Computed values

formula & space group & case & theory & remark & result \\
\hline
B2 AlCo & No. 221 & Si dopant on an Al site, 1 in 16 & r2SCAN & - & lattice constant a 2.817 angstrom; average distance from the dopant site to its 8 nearest neighbors 2.393 angstrom; relative change in mean atomic volume -0.658 % \\
Ge$_3$Se$_3$SnTe(11$\bar{2}$0) surface & No. 160 & 10.1 Å film & LDA & - & conduction band minimum below the vacuum level 4.38 eV \\
ScRu$_2$P$_2$ (scandium ruthenium phosphide) & No. 139 & (100) face, 6.0 Å film & HSE06 & - & E$_{vac}$ − E$_F$ 4.54 eV \\
Zr-Zn-Ga compound Zr$_4$ZnGa & No. 97 & neutral native Zr interstitial, 24-atom cell & PBEsol & - & density of states within about 0.4 eV of the Fermi energy 0.854 states/eV per atom \\
In3NP2 & Cmc21 & (110) surface, 3.8 Å film & N12 & doubtful: it includes the strain energy of another functional's geometry & γ$_{surf}$ 0.41 J m-2 \\
PtSSb & No. 198 & - & BEEF-vdW & - & density of states within about 0.4 eV of the Fermi energy 0.433 states/eV per atom \\
SrRh$_2$O$_6$ (strontium rhodium oxide) & No. 162 & Ni dopant on a Rh site, 1 in 6 & PBEsol+SOC & - & density of states within about 0.4 eV of the Fermi energy 0.681 states/eV per atom; total spin moment per cell 3.151 μ_B; largest atomic spin magnetic moment 0.473 μ_B; maximum magnitude of the site-projected orbital moment 0.013 μ_B \\
Ba-Sr-Cu compound Ba$_2$Sr$_2$Cu & No. 123 & - & PBEsol & - & formation energy 0.03 eV per atom \\